Relaxed structures from a DFT study of interstitial Fe in HfZrO4 (P21)

They can include metastable forms and reference structures, such as a clean host or a free molecule. Learned potentials proposed many of the starting structures, and made any amorphous part.

A periodic cell (FeHf16O64Zr16, charge +5, net moment 3 μB), relaxed in HSE06 with forces of up to 0.19 eV/Å left:
97
Lattice="-0.0046 0 10.5321 10.0993 0 5.2652 -0.0023 10.1551 5.266" pbc="T T T"
Zr 1.153 2.55 2.542
Zr 3.868 0.037 2.7
O 2.756 3.281 3.505
O 0.171 1.286 3.823
O 5.174 1.27 3.778
O 0.239 6.337 3.824
O 0.093 3.806 4.093
O 2.78 0.716 4.385
O 2.743 5.966 4.724
Hf 3.763 2.365 5.188
Hf 1.076 5.08 5.497
O 2.233 3.39 6.045
O 2.221 8.46 6.032
O 7.351 3.292 6.051
O 4.939 1.177 6.397
O 9.931 1.282 6.488
O 4.844 6.334 6.466
O 2.275 0.814 7.006
O 5.039 3.771 7.005
O 7.285 0.65 7.086
O 7.294 5.903 7.182
O 2.118 5.801 7.288
Zr 6.388 2.372 7.702
Zr 1.167 2.531 7.689
Zr 1.17 7.622 7.711
Zr 6.226 7.633 7.714
Zr 3.835 5.028 8.013
Zr 8.939 5.108 8.071
O 2.813 3.162 8.62
O 2.853 8.375 8.588
O 7.909 8.407 8.615
O 7.714 3.476 8.759
O 0.186 1.261 9.091
O 5.126 1.369 9.054
O 5.204 6.349 9.05
O 0.157 6.361 9.131
O 5.237 8.927 9.229
O 0.12 3.806 9.32
O 0.164 8.89 9.289
O 2.778 0.489 9.62
O 7.828 0.87 9.671
O 7.98 5.905 9.788
O 4.678 4.066 9.928
O 2.806 5.808 9.907
Hf 3.634 2.118 10.322
Hf 3.897 7.743 10.264
Hf 8.948 7.66 10.324
Hf 8.871 2.548 10.392
Hf 0.93 5.113 10.632
Hf 6.283 10.091 10.611
Hf 6.271 0.027 10.661
Hf 6.43 5.099 10.651
Hf 1.153 10.128 10.671
O 2.39 3.57 11.171
Fe 3.647 4.862 11.204
O 7.249 8.311 11.225
O 2.222 8.369 11.242
O 7.158 3.319 11.277
O 4.753 6.238 11.553
O 4.938 1.31 11.683
O 9.916 1.263 11.685
O 9.866 6.373 11.756
O 4.896 8.789 11.864
O 9.918 8.904 11.894
O 9.858 3.809 11.96
O 2.369 1.074 12.111
O 4.718 3.946 12.302
O 7.276 0.82 12.385
O 2.418 5.631 12.377
O 7.157 5.821 12.427
Zr 6.235 2.517 13.044
Zr 6.277 7.645 13.033
Zr 1.205 7.666 13.016
Zr 3.885 10.084 13.183
Zr 8.918 0.005 13.267
Zr 8.86 5.099 13.338
Zr 8.954 10.143 13.306
O 2.946 8.24 13.816
O 7.837 3.327 13.92
Zr 3.834 5.054 13.898
O 7.92 8.356 13.88
O 5.28 6.379 14.461
O 0.224 8.882 14.525
O 5.266 8.957 14.528
O 5.111 3.772 14.908
O 7.897 0.774 15.012
O 7.925 5.827 15.111
Hf 8.906 2.493 15.597
Hf 8.902 7.642 15.643
Hf 3.903 7.72 15.662
Hf 1.097 10.125 15.942
Hf 6.29 5.062 16.091
O 7.271 8.448 16.506
O 9.955 6.385 17.043
O 10.002 3.822 17.225
O 4.88 8.922 17.158
O 9.951 8.893 17.191

A periodic cell (FeHf16O64Zr16, charge +4, net moment 2 μB), relaxed in HSE06 with forces of up to 0.16 eV/Å left:
97
Lattice="-0.0046 0 10.5321 10.0993 0 5.2652 -0.0023 10.1551 5.266" pbc="T T T"
Zr 1.161 2.562 2.524
Zr 3.872 0.042 2.71
O 2.778 3.278 3.476
O 0.185 1.287 3.816
O 5.186 1.274 3.787
O 0.223 6.338 3.83
O 0.114 3.809 4.088
O 2.796 0.724 4.405
O 2.771 5.939 4.705
Hf 3.78 2.401 5.182
Hf 1.101 5.085 5.488
O 7.337 3.287 6.036
O 2.223 3.373 6.032
O 2.211 8.441 6.018
O 4.928 1.187 6.4
O 9.934 1.282 6.481
O 4.844 6.337 6.465
O 2.258 0.8 7.03
O 5.022 3.773 6.995
O 7.279 0.656 7.096
O 7.275 5.884 7.192
O 2.123 5.802 7.279
Zr 6.376 2.384 7.693
Zr 1.167 2.535 7.696
Zr 1.173 7.619 7.713
Zr 6.213 7.626 7.718
Zr 3.832 5.029 8.04
Zr 8.925 5.106 8.079
O 2.815 3.163 8.615
O 2.849 8.389 8.585
O 7.907 8.389 8.609
O 7.743 3.438 8.738
O 0.184 1.26 9.089
O 5.139 1.364 9.059
O 0.148 6.366 9.13
O 5.188 6.356 9.05
O 5.236 8.927 9.237
O 0.132 3.81 9.326
O 0.163 8.894 9.291
O 2.784 0.51 9.637
O 7.849 0.846 9.692
O 7.957 5.885 9.801
O 4.7 4.053 9.914
O 2.776 5.841 9.896
Hf 3.652 2.15 10.33
Hf 8.941 7.647 10.326
Hf 3.889 7.733 10.27
Hf 8.895 2.545 10.384
Hf 0.939 5.13 10.65
Hf 6.277 10.101 10.615
Hf 6.269 0.024 10.67
Hf 6.402 5.069 10.694
Hf 1.161 10.131 10.673
O 2.393 3.57 11.184
Fe 3.637 4.876 11.188
O 7.246 8.321 11.222
O 2.22 8.38 11.241
O 7.205 3.306 11.276
O 4.748 6.25 11.562
O 4.934 1.306 11.688
O 9.917 1.261 11.688
O 9.875 6.37 11.752
O 4.891 8.804 11.868
O 9.918 8.901 11.9
O 9.871 3.81 11.96
O 2.361 1.053 12.133
O 4.837 3.953 12.309
O 7.269 0.797 12.395
O 2.344 5.675 12.389
O 7.174 5.831 12.44
Zr 6.223 2.536 13.042
Zr 1.214 7.639 13.003
Zr 6.269 7.645 13.024
Zr 3.881 10.094 13.196
Zr 8.87 5.096 13.341
Zr 8.957 10.148 13.306
Zr 3.837 5.056 13.792
O 2.939 8.251 13.819
O 7.849 3.325 13.918
O 7.915 8.361 13.876
O 5.27 6.379 14.444
O 0.217 8.874 14.53
O 5.263 8.952 14.532
O 5.111 3.786 14.905
O 7.902 0.766 15.023
O 7.913 5.83 15.111
Hf 8.91 2.5 15.596
Hf 8.897 7.643 15.637
Hf 3.898 7.701 15.656
Hf 1.098 10.119 15.936
Hf 6.271 5.066 16.077
O 7.26 8.433 16.503
O 9.918 6.385 17.043
O 9.987 3.821 17.223
O 4.872 8.919 17.161
O 9.95 8.889 17.19
Zr 8.911 10.152 18.538

A periodic cell (FeHf16O64Zr16, charge +3, net moment 1 μB), relaxed in HSE06 with forces of up to 0.15 eV/Å left:
97
Lattice="-0.0046 0 10.5321 10.0993 0 5.2652 -0.0023 10.1551 5.266" pbc="T T T"
O 2.2 0.66 1.971
Zr 1.19 2.526 2.505
Zr 3.872 0.014 2.841
O 2.902 3.279 3.288
O 0.054 1.253 3.634
O 5.256 1.296 3.858
O 0.164 6.39 3.893
O 0.192 3.819 4.067
O 2.834 0.815 4.54
O 2.837 5.886 4.54
O 7.928 0.79 4.551
Hf 3.917 2.562 5.068
Hf 6.237 0.028 5.431
Hf 1.137 5.167 5.415
O 2.237 3.385 5.872
O 7.189 3.348 5.995
O 2.224 8.213 6.102
O 4.904 1.294 6.467
O 4.819 6.36 6.53
O 4.816 3.823 6.707
O 2.223 0.757 7.099
O 7.338 0.863 7.116
O 2.108 5.751 7.238
O 7.219 5.856 7.199
Zr 1.167 2.557 7.376
Zr 6.213 2.586 7.726
Zr 1.161 7.588 7.842
Zr 6.219 7.637 7.79
Zr 3.858 0.05 8.039
Zr 3.827 5.12 8.075
Zr 8.917 5.108 8.077
O 7.88 3.338 8.606
O 2.715 3.153 8.71
O 2.822 8.387 8.706
O 7.882 8.414 8.665
O 0.182 1.392 8.826
O 5.181 1.303 9.125
O 5.191 6.371 9.144
O 0.147 6.313 9.184
O 5.221 3.865 9.296
O 0.124 8.839 9.393
O 5.223 8.903 9.375
O 0.259 3.758 9.453
O 7.828 0.758 9.807
O 2.825 5.846 9.83
O 7.883 5.89 9.835
O 2.706 0.953 9.902
Fe 1.409 2.335 9.925
Hf 8.865 2.558 10.286
Hf 4.072 2.6 10.409
Hf 3.865 7.624 10.393
Hf 8.875 7.653 10.393
Hf 1.216 10.086 10.643
Hf 6.232 5.125 10.706
Hf 1.141 5.197 10.773
O 2.26 3.323 11.211
O 7.209 3.304 11.223
O 0.243 1.508 11.27
O 2.198 8.354 11.321
O 7.26 8.445 11.34
O 9.975 1.281 11.511
O 4.885 1.289 11.758
O 4.863 6.379 11.774
O 9.88 6.421 11.788
O 4.881 3.847 11.944
O 9.855 3.863 11.891
O 4.842 8.929 11.984
O 9.951 8.976 12.02
O 7.259 0.79 12.444
O 7.217 5.843 12.463
O 2.175 5.854 12.479
Zr 6.247 2.575 13.004
Zr 6.173 7.64 13.023
Zr 1.17 7.67 13.065
Zr 8.908 0.021 13.305
Zr 8.871 5.127 13.322
Zr 3.855 5.101 13.356
Zr 8.777 10.046 13.401
O 7.939 3.316 13.876
O 7.86 8.311 13.963
O 2.766 8.542 14.044
O 5.214 6.383 14.426
O 5.246 3.849 14.591
O 0.131 8.927 14.642
O 5.209 8.926 14.601
O 7.889 5.807 15.115
Hf 8.774 2.574 15.625
Hf 3.909 7.613 15.653
Hf 8.869 7.596 15.711
Hf 6.191 5.123 16.005
Hf 1.292 9.896 16.044
Hf 6.215 10.143 16.011
O 7.227 8.393 16.57
O 9.891 6.4 17.075
O 4.85 8.898 17.244
O 9.937 3.85 17.267
O 9.932 8.916 17.269

A periodic cell (FeHf16O64Zr16, charge +2), relaxed in HSE06 with forces of up to 0.19 eV/Å left:
97
Lattice="-0.0046 0 10.5321 10.0993 0 5.2652 -0.0023 10.1551 5.266" pbc="T T T"
O 2.201 0.675 1.969
Zr 1.196 2.54 2.481
Zr 3.873 0.02 2.836
O 2.899 3.278 3.312
O 0.069 1.264 3.652
O 5.248 1.296 3.863
O 0.164 6.388 3.886
O 0.195 3.819 4.06
O 2.838 0.806 4.547
O 2.841 5.871 4.549
O 7.912 0.784 4.551
Hf 3.901 2.564 5.083
Hf 6.231 0.031 5.436
Hf 1.141 5.158 5.419
O 2.223 3.377 5.897
O 7.196 3.341 5.991
O 2.22 8.243 6.08
O 4.89 1.293 6.478
O 4.824 6.359 6.523
O 4.824 3.826 6.712
O 2.208 0.755 7.12
O 7.322 0.846 7.129
O 2.116 5.765 7.232
O 7.216 5.848 7.202
Zr 1.153 2.55 7.451
Zr 6.216 2.585 7.731
Zr 1.168 7.601 7.824
Zr 6.219 7.635 7.781
Zr 3.854 0.051 8.058
Zr 3.822 5.109 8.088
Zr 8.915 5.111 8.077
O 7.884 3.334 8.607
O 2.731 3.183 8.701
O 2.837 8.381 8.686
O 7.891 8.394 8.655
O 0.136 1.373 8.84
O 5.205 1.304 9.126
O 5.193 6.369 9.139
O 0.15 6.34 9.175
O 5.215 3.856 9.31
O 0.207 3.802 9.426
O 0.136 8.858 9.381
O 5.229 8.903 9.367
O 7.843 0.753 9.812
O 2.827 5.851 9.832
O 7.889 5.88 9.838
O 2.776 0.89 9.885
Fe 1.41 2.336 9.925
Hf 8.872 2.561 10.296
Hf 4.02 2.59 10.414
Hf 3.864 7.628 10.391
Hf 8.886 7.653 10.389
Hf 6.213 0.001 10.737
Hf 6.235 5.115 10.71
Hf 1.211 10.104 10.651
Hf 1.147 5.168 10.764
O 7.213 3.297 11.221
O 0.193 1.487 11.317
O 2.285 3.372 11.259
O 2.193 8.359 11.302
O 7.26 8.438 11.327
O 9.959 1.278 11.529
O 4.876 1.289 11.765
O 4.863 6.375 11.766
O 9.884 6.417 11.784
O 9.858 3.86 11.892
O 4.894 3.847 11.958
O 4.846 8.925 11.981
O 9.949 8.97 12.012
O 7.245 0.782 12.446
O 7.221 5.84 12.466
O 2.171 5.862 12.483
Zr 6.239 2.572 13.007
Zr 6.179 7.637 13.018
Zr 1.176 7.668 13.056
Zr 8.902 0.019 13.302
Zr 3.848 5.099 13.348
Zr 8.887 5.121 13.336
Zr 8.793 10.061 13.393
O 7.916 3.322 13.869
O 7.872 8.32 13.949
O 2.795 8.494 14.002
O 5.211 6.378 14.415
O 5.234 3.846 14.602
O 0.144 8.923 14.635
O 5.216 8.922 14.602
O 7.888 5.822 15.115
Hf 8.797 2.576 15.61
Hf 3.901 7.614 15.648
Hf 8.881 7.607 15.7
Hf 6.197 5.118 15.997
Hf 1.284 9.955 16.026
O 7.23 8.395 16.562
O 9.892 6.392 17.065
O 4.854 8.899 17.241
O 9.926 3.851 17.263
O 9.929 8.911 17.257

A periodic cell (FeHf16O64Zr16, charge -1, net moment 1 μB), relaxed in HSE06 with forces of up to 0.19 eV/Å left:
97
Lattice="-0.0046 0 10.5321 10.0993 0 5.2652 -0.0023 10.1551 5.266" pbc="T T T"
O 2.174 0.728 1.913
Zr 1.073 2.533 2.505
Zr 3.925 0.012 2.87
O 2.682 3.527 3.477
O 0.191 6.336 3.836
O 0.178 1.25 3.897
O 5.435 1.192 3.995
O 0.106 3.817 4.098
O 2.876 0.692 4.61
O 7.994 0.686 4.598
O 2.863 5.913 4.573
Hf 3.886 2.489 4.978
Hf 1.218 5.045 5.412
O 2.202 3.249 5.979
O 7.244 3.269 5.966
O 2.209 8.386 5.982
O 4.851 1.282 6.497
O 9.884 1.271 6.504
O 4.873 6.372 6.472
O 4.883 3.836 6.648
O 2.159 0.704 7.205
O 7.232 0.71 7.209
O 2.186 5.799 7.175
O 7.222 5.794 7.194
Zr 1.189 2.544 7.717
Zr 6.227 2.558 7.697
Zr 1.2 7.612 7.73
Zr 6.246 7.625 7.743
Zr 3.885 0.008 8.037
Zr 3.89 5.098 8.029
Zr 8.906 5.08 8.073
O 7.928 3.231 8.602
O 2.876 3.294 8.568
O 2.866 8.315 8.629
O 7.951 8.321 8.608
O 0.208 1.279 9.135
O 5.26 1.269 9.099
O 0.187 6.343 9.112
O 5.235 6.347 9.112
O 0.207 3.809 9.322
O 5.282 3.829 9.26
O 0.195 8.876 9.334
O 5.26 8.852 9.347
O 2.875 0.736 9.795
O 7.921 0.714 9.837
O 2.873 5.802 9.814
O 7.909 5.813 9.825
Hf 3.896 2.535 10.218
Hf 8.888 2.534 10.393
Hf 3.87 7.604 10.358
Hf 8.954 7.604 10.363
Hf 1.187 0.021 10.715
Hf 1.193 5.074 10.706
Hf 6.227 5.08 10.706
Hf 1.167 10.144 10.724
Hf 6.263 10.142 10.742
O 2.191 3.272 11.233
O 7.227 3.284 11.252
O 7.278 8.323 11.253
O 2.2 8.355 11.252
O 4.888 1.287 11.724
O 9.939 6.332 11.718
O 4.886 6.377 11.74
O 9.904 1.271 11.76
O 4.852 3.857 11.901
O 9.926 3.803 11.956
O 4.896 8.891 11.95
O 9.938 8.886 11.953
O 2.199 5.836 12.429
O 7.241 0.7 12.466
O 7.234 5.795 12.462
Fe 3.479 2.402 12.636
Zr 6.177 2.519 13.027
Zr 1.198 7.622 13.007
Zr 6.252 7.621 12.996
Zr 8.92 5.062 13.337
Zr 8.919 10.145 13.344
Zr 8.929 0.005 13.354
Zr 3.872 5.139 13.358
O 7.926 3.266 13.903
O 2.901 8.343 13.866
O 7.943 8.327 13.879
O 5.252 6.375 14.4
O 5.239 3.85 14.578
O 0.215 8.881 14.599
O 5.257 8.905 14.586
O 7.923 5.812 15.098
Hf 8.925 2.541 15.614
Hf 8.938 7.604 15.635
Hf 3.885 7.664 15.641
Hf 6.225 5.087 15.966
Hf 6.243 10.147 15.978
O 7.253 8.342 16.504
O 9.925 6.352 17.007
O 9.891 3.833 17.193
O 4.9 8.902 17.219
O 9.93 8.886 17.223

A periodic cell (FeHf16O64Zr16, charge -2), relaxed in HSE06 with forces of up to 0.12 eV/Å left:
97
Lattice="-0.0046 0 10.5321 10.0993 0 5.2652 -0.0023 10.1551 5.266" pbc="T T T"
O 1.942 0.364 1.984
Zr 1.232 2.353 2.503
Zr 3.817 0.11 2.827
O 2.666 3.625 3.499
O 0.199 6.311 3.805
O 0.166 1.222 3.922
O 5.44 1.207 4.013
O 0.108 3.792 4.116
O 2.852 0.68 4.623
O 7.984 0.699 4.593
O 2.883 5.939 4.584
Hf 3.898 2.501 4.897
Hf 1.244 5.017 5.389
O 2.156 8.29 5.913
O 2.212 3.23 5.978
O 7.285 3.301 5.997
O 9.878 1.243 6.486
O 4.846 1.303 6.501
O 4.877 6.411 6.486
O 4.914 3.871 6.675
O 2.141 0.684 7.217
O 7.224 0.703 7.205
O 2.189 5.77 7.182
O 7.254 5.835 7.209
Zr 1.191 2.535 7.709
Zr 6.223 2.566 7.692
Zr 1.198 7.618 7.698
Zr 6.212 7.672 7.742
Zr 3.882 0.025 8.033
Zr 3.895 5.108 8.033
Zr 8.942 5.024 8.051
O 7.919 3.222 8.608
O 2.887 3.271 8.569
O 2.868 8.266 8.606
O 7.919 8.336 8.609
O 0.198 1.264 9.126
O 5.251 1.284 9.12
O 0.2 6.338 9.1
O 5.252 6.361 9.112
O 0.245 3.797 9.333
O 5.278 3.831 9.278
O 0.183 8.864 9.323
O 5.221 8.887 9.323
O 2.865 0.732 9.841
O 7.903 0.704 9.83
O 2.897 5.769 9.83
O 7.928 5.784 9.817
Hf 3.888 2.54 10.219
Hf 3.869 7.618 10.337
Hf 8.895 2.532 10.386
Hf 8.935 7.565 10.352
Hf 6.22 0.022 10.719
Hf 1.202 5.062 10.725
Hf 6.244 5.092 10.71
Hf 1.144 10.13 10.728
Hf 6.244 10.149 10.731
O 2.184 8.345 11.232
O 7.245 8.307 11.221
O 2.256 3.24 11.276
O 7.246 3.288 11.261
O 9.953 6.299 11.691
O 4.907 6.411 11.731
O 9.886 1.258 11.767
O 4.798 1.369 11.771
O 4.915 3.912 11.921
O 9.862 8.834 11.912
O 4.875 8.914 11.94
O 9.938 3.787 11.967
O 2.225 5.856 12.418
O 7.203 0.7 12.462
O 7.261 5.818 12.458
Fe 3.624 2.663 12.725
Zr 1.199 7.611 12.993
Zr 6.246 7.641 12.983
Zr 6.18 2.543 13.067
Zr 8.937 5.059 13.331
Zr 8.927 10.141 13.332
Zr 8.902 0.007 13.354
Zr 3.899 5.17 13.378
O 2.895 8.366 13.85
O 7.956 3.28 13.924
O 7.94 8.325 13.871
O 5.285 6.416 14.42
O 5.298 3.905 14.626
O 0.177 8.85 14.567
O 5.256 8.94 14.566
O 7.943 5.813 15.101
Hf 8.953 2.547 15.635
Hf 8.928 7.601 15.626
Hf 3.892 7.684 15.627
Hf 6.246 5.125 15.997
Hf 1.14 10.106 15.952
O 7.226 8.358 16.486
O 9.938 6.341 16.987
O 9.966 3.799 17.202
O 9.908 8.872 17.216
O 4.858 8.961 17.193

A periodic cell (FeHf16O64Zr16, charge +6, net moment 2 μB), relaxed in HSE06:
97
Lattice="-0.0046 0 10.5321 10.0993 0 5.2652 -0.0023 10.1551 5.266" pbc="T T T"
Zr 1.141 2.533 2.562
O 2.716 3.314 3.558
O 0.168 1.28 3.825
O 5.175 1.254 3.809
O 0.253 6.327 3.821
O 0.072 3.797 4.089
O 2.79 0.723 4.417
O 2.771 5.936 4.683
Hf 3.786 2.384 5.188
Hf 1.101 5.066 5.479
O 2.246 8.48 6.049
O 7.34 3.292 6.055
O 2.239 3.36 6.129
O 4.917 1.161 6.423
O 9.949 1.274 6.493
O 4.867 6.319 6.458
O 4.98 3.746 6.973
O 7.291 0.677 7.096
O 2.238 0.798 7.063
O 2.152 5.834 7.242
O 7.295 5.884 7.173
Zr 1.027 2.493 7.649
Zr 6.364 2.377 7.703
Zr 1.182 7.625 7.709
Zr 6.259 7.627 7.728
Zr 3.893 5.13 7.964
Zr 3.879 10.15 8.001
Zr 8.944 5.108 8.069
O 2.796 3.209 8.584
O 2.864 8.36 8.614
O 7.924 8.397 8.636
O 7.665 3.501 8.786
O 0.17 1.245 9.101
O 5.131 1.368 9.075
O 0.154 6.359 9.114
O 5.233 6.353 9.06
O 0.128 3.79 9.279
O 0.178 8.889 9.298
O 5.243 8.914 9.258
O 2.796 0.535 9.653
O 7.834 0.857 9.677
O 7.994 5.913 9.783
O 4.692 4.047 9.855
O 2.809 5.817 9.854
Hf 3.902 7.727 10.296
Hf 8.96 7.657 10.349
Hf 3.747 2.074 10.44
Hf 8.833 2.547 10.377
Hf 0.914 5.113 10.605
Hf 6.45 5.076 10.613
Hf 6.281 10.087 10.637
Hf 1.172 10.119 10.682
O 2.348 3.534 10.918
Fe 3.629 4.814 11.129
O 7.121 3.293 11.29
O 7.268 8.324 11.251
O 2.225 8.351 11.256
O 4.745 6.154 11.566
O 4.986 1.21 11.732
O 9.905 1.263 11.681
O 9.892 6.355 11.747
O 9.82 3.802 11.927
O 4.899 8.76 11.893
O 9.933 8.896 11.908
O 2.411 1.105 12.145
O 4.581 3.771 12.236
O 2.396 5.538 12.312
O 7.302 0.804 12.4
O 7.149 5.807 12.409
Zr 6.296 7.64 13.047
Zr 1.188 7.673 13.03
Zr 6.259 2.478 13.072
Zr 3.87 10.081 13.208
Zr 8.851 5.103 13.326
Zr 8.956 10.138 13.304
Zr 3.852 5.043 13.824
O 2.93 8.248 13.838
O 7.849 3.323 13.925
O 7.919 8.371 13.903
O 5.278 6.37 14.446
O 0.236 8.875 14.546
O 5.262 8.945 14.544
O 5.135 3.767 14.849
O 7.882 0.781 15.023
O 7.926 5.834 15.091
Hf 8.907 2.487 15.613
Hf 8.93 7.641 15.643
Hf 3.906 7.707 15.66
Hf 1.121 10.132 15.949
Hf 6.309 10.124 15.938
Hf 6.312 5.052 16.062
O 7.302 8.428 16.529
O 9.958 6.381 17.046
O 10.008 3.811 17.214
O 4.902 8.874 17.182
O 9.955 8.893 17.202
Zr 8.905 10.133 18.561

A periodic cell (FeHf16O64Zr16, charge +2, net moment 2 μB), relaxed in HSE06 with forces of up to 0.11 eV/Å left:
97
Lattice="-0.0046 0 10.5321 10.0993 0 5.2652 -0.0023 10.1551 5.266" pbc="T T T"
O 2.224 0.833 1.853
Zr 1.181 2.561 2.488
Zr 3.867 0.024 2.772
O 2.85 3.267 3.398
O 0.196 1.295 3.832
O 5.218 1.276 3.832
O 0.188 6.351 3.862
O 0.172 3.818 4.068
O 2.858 0.719 4.535
O 7.911 0.742 4.542
O 2.824 5.86 4.634
Hf 3.857 2.49 5.145
Hf 1.129 5.08 5.469
O 2.191 3.302 5.986
O 7.261 3.277 6.001
O 2.193 8.393 6.001
O 4.88 1.229 6.457
O 9.928 1.294 6.474
O 4.849 6.335 6.473
O 4.887 3.783 6.729
O 2.189 0.734 7.157
O 7.243 0.732 7.17
O 2.149 5.809 7.221
O 7.208 5.793 7.22
Zr 1.18 2.536 7.724
Zr 6.254 2.525 7.738
Zr 1.171 7.631 7.731
Zr 6.222 7.609 7.751
Zr 3.856 5.053 8.008
Zr 8.927 0.027 8.053
Zr 8.914 5.089 8.082
O 2.876 3.225 8.578
O 7.899 3.294 8.643
O 7.921 8.347 8.612
O 2.857 8.375 8.607
O 5.222 1.233 9.071
O 0.177 1.272 9.112
O 5.167 6.344 9.097
O 0.137 6.369 9.128
O 0.147 3.813 9.325
O 0.172 8.902 9.31
O 5.246 8.908 9.304
O 5.185 3.796 9.405
O 2.837 0.666 9.765
O 7.915 0.749 9.808
O 7.923 5.845 9.818
O 2.737 5.878 9.816
Hf 3.871 2.352 10.279
Hf 3.875 7.707 10.319
Hf 8.929 2.534 10.37
Hf 8.935 7.643 10.352
Hf 6.326 5.045 10.684
Hf 0.966 5.128 10.683
Hf 1.173 10.149 10.697
Hf 6.252 10.143 10.689
Fe 3.599 4.85 11.1
O 2.312 3.432 11.16
O 7.244 8.348 11.246
O 7.253 3.287 11.26
O 2.2 8.371 11.255
O 4.765 6.263 11.647
O 4.895 1.254 11.712
O 9.921 1.271 11.726
O 9.883 6.363 11.757
O 4.878 8.833 11.923
O 9.915 8.906 11.935
O 4.864 3.83 12.05
O 9.904 3.815 11.956
O 7.239 0.741 12.445
O 2.167 5.757 12.443
O 7.187 5.811 12.456
Zr 6.229 2.525 13.02
Zr 1.191 7.617 13.006
Zr 6.256 7.623 13.016
Zr 8.885 5.083 13.33
Zr 3.858 10.102 13.276
Zr 3.846 5.074 13.593
O 7.886 3.282 13.892
O 2.888 8.297 13.874
O 7.899 8.365 13.881
O 5.247 6.362 14.423
O 0.195 8.89 14.576
O 5.237 8.887 14.584
O 5.203 3.8 14.687
O 7.905 5.825 15.099
Hf 8.898 2.516 15.619
Hf 8.901 7.652 15.627
Hf 3.881 7.659 15.666
Hf 6.249 5.074 16.006
Hf 6.254 10.132 15.962
Hf 1.144 10.151 15.964
O 7.231 8.355 16.519
O 9.845 6.378 17.037
O 9.938 3.819 17.209
O 4.866 8.883 17.214
O 9.926 8.89 17.203
Zr 8.92 10.153 18.577

A periodic cell (FeHf16O64Zr16, charge +2, net moment 4 μB), relaxed in HSE06 with forces of up to 0.24 eV/Å left:
97
Lattice="-0.0046 0 10.5321 10.0993 0 5.2652 -0.0023 10.1551 5.266" pbc="T T T"
O 2.197 0.707 1.969
Zr 1.182 2.55 2.538
Zr 3.873 0.014 2.83
O 2.888 3.294 3.336
O 0.134 1.272 3.767
O 5.24 1.3 3.856
O 0.17 6.382 3.873
O 0.183 3.833 4.058
O 7.888 0.781 4.54
O 2.848 5.864 4.546
O 2.855 0.788 4.554
Hf 3.914 2.561 5.075
Hf 6.217 0.019 5.442
Hf 1.141 5.16 5.404
O 2.209 3.35 5.896
O 7.205 3.339 5.982
O 2.211 8.246 6.064
O 10.075 1.339 6.292
O 4.886 1.301 6.477
O 4.833 6.367 6.506
O 4.83 3.828 6.69
O 2.198 0.768 7.134
O 7.282 0.814 7.144
O 2.124 5.751 7.224
O 7.211 5.836 7.197
Zr 1.155 2.588 7.426
Zr 6.218 2.578 7.719
Zr 1.174 7.583 7.823
Zr 6.21 7.632 7.773
Zr 3.845 0.049 8.065
Zr 3.828 5.093 8.078
Zr 8.91 5.108 8.062
O 7.912 3.301 8.586
O 7.892 8.382 8.64
O 2.803 3.188 8.663
O 2.843 8.378 8.664
O 0.147 1.347 8.936
O 5.218 1.302 9.125
O 5.197 6.367 9.138
O 0.148 6.361 9.173
O 5.246 3.86 9.305
O 0.179 3.848 9.389
O 0.15 8.889 9.36
O 5.218 8.907 9.359
O 7.879 0.759 9.8
O 2.819 5.852 9.822
O 7.898 5.852 9.823
O 2.8 0.805 9.895
Fe 1.423 2.333 10.036
Hf 8.867 2.566 10.314
Hf 4.068 2.586 10.397
Hf 3.861 7.632 10.388
Hf 8.879 7.629 10.386
Hf 6.231 5.131 10.716
Hf 1.195 10.133 10.664
Hf 1.128 5.212 10.762
O 7.206 3.299 11.223
O 2.296 3.391 11.314
O 2.179 8.365 11.281
O 7.235 8.405 11.284
O 9.951 1.306 11.604
O 4.898 1.291 11.75
O 4.855 6.379 11.763
O 9.896 6.391 11.769
O 4.886 3.842 11.948
O 9.854 3.862 11.884
O 4.847 8.925 11.98
O 9.936 8.893 12.016
O 7.254 0.779 12.437
O 7.226 5.848 12.454
O 2.163 5.881 12.474
Zr 6.243 2.571 13.005
Zr 1.165 7.679 13.041
Zr 6.206 7.658 13.019
Zr 8.896 0.018 13.319
Zr 3.847 5.108 13.342
Zr 8.889 5.121 13.343
Zr 8.879 10.15 13.332
O 7.92 3.316 13.869
O 7.885 8.387 13.911
O 2.806 8.466 13.967
O 5.212 6.385 14.403
O 5.237 3.851 14.587
O 0.137 8.916 14.639
O 5.217 8.926 14.6
O 7.877 5.854 15.092
Hf 8.803 2.555 15.625
Hf 3.907 7.623 15.637
Hf 8.877 7.648 15.656
Hf 6.195 5.125 15.987
Hf 6.236 10.153 15.983
Hf 1.242 9.934 16.066
O 7.219 8.383 16.544
O 9.872 6.413 17.051
O 9.95 3.847 17.242
O 4.854 8.902 17.233
O 9.916 8.931 17.244
